Calculated properties

crystal & space group & functional & remark & second-order elastic constant C44 [GPa] & Poisson's ratio from the Hill-averaged bulk and shear moduli & longitudinal sound velocity vl (polycrystalline) [km/s] & polycrystalline transverse sound velocity [km/s] & Debye temperature from elastic wave velocities [K] \\
\hline
RbNaZn2Bi2 & P-3m1 & PET-OMat-S (machine-learned potential) & - & 8.72 & 0.217 & 2.671 & 1.606 & 165.3 \\
KBaHgBi & F-43m & DFT (PBEsol) & - & 17.57 & 0.243 & 2.540 & 1.479 & 148.9 \\
Cu1 Na2 P1 S4 & I-4, tetragonal & DFT (PBEsol) & - & 19.16 & 0.375 & 4.240 & 1.894 & 232.6 \\
As4 Mg2 Si1 Sn1 & I-4, tetragonal & PET-OMAD-S (machine-learned potential) & - & 31.86 & 0.319 & 4.565 & 2.353 & 266.8 \\
Al1 Co1 Ru1 Zr1 & F-43m, cubic & DFT (PBEsol) & - & 93.94 & 0.285 & 6.354 & 3.482 & 476.3 \\
Br1 Cl1 O2 Y2 & P4mm, tetragonal & MACE-MPA-0 (machine-learned potential) & doubtful: it relaxed to a cell whose proportions differ from the given one's by over 8% & 9.42 & 0.227 & 3.789 & 2.251 & 269.7 \\
As1 Au1 Ba1 Ca1 & F-43m, cubic & DFT (PBEsol) & - & 13.65 & 0.316 & 3.272 & 1.697 & 189.2 \\
In2SSe2 & I41md & PET-OMat-S (machine-learned potential) & - & 13.59 & 0.220 & 3.033 & 1.817 & 182.6 \\